benzene adsorbed on bare monoclinic WO3(001), coverage 0.92 per nm², intact
functional: HSE06-D3//r2SCAN+rVV10
binding energy to the surface (negative if bound): -0.69 eV

SiPh(OMe)3 adsorbed on dried amorphous SiO2, with strained, exposed Si and 1.4 free OH per nm², coverage 0.69 per nm², intact
functional: RPBE-D3//r2SCAN+rVV10
remark: the same calculation in r2SCAN+rVV10 missed its lab check; one small patch, and a learned potential made the glass; the surface is metastable, as it has a lower form; at best metastable, as a reacted form is lower in r2SCAN+rVV10
binding energy to the surface (negative if bound): -1.51 eV